First-principles data

r2SCAN+rVV10 gives the As interstitial in alpha-SnO in P4/nmm a nearest-neighbour As–Sn distance, charge state 0 of 2.41 Å and a nearest-neighbour As–Sn distance, charge state -1 of 2.39 Å.